First-principles data

Compound	Symmetry	Functional	Remark	ΔE_mix vs. P4/mmm PtAu3 and P4/mmm PtZn3 [meV atom⁻¹]
Au2PtZn	I4/mmm, #139	r²SCAN	doubtful: the cell and its end members may not have kept one structure	-155.4